DFT results

Tl2BrCl in P4/mmm by PBEsol -> mixing enthalpy with respect to Fm$\bar{3}$m TlBr and Fm$\bar{3}$m TlCl 7.859 meV atom⁻¹